Calculated properties

SnCl4 (P2/c, No. 13)
functional: DFT (LDA)
remark: doubtful: it includes the strain energy of another functional's geometry
energy of formation: -1.10 eV/atom

Ag2InSn (P2/c), 4 + 4 superlattice
functional: DFT-PBE
remark: doubtful: it includes the strain energy of another functional's geometry
energy of formation: 0.07 eV/atom